Calculations on the Li_{i}-Au_{Si} complex in Si-I (charge +1, spin 3/2, about C3v symmetry, nucleus: Si with 4 Si at 2.34 to 2.40 Å and 1 Li at 2.45 Å, 4.02 Å from the atom with the most spin, mean of 3 alike) with DD-PBE0 on HSE06 geometries (remark: the ground state is unsure) yield a net unpaired spin inside the atomic Voronoi polyhedron of 0.043 electrons.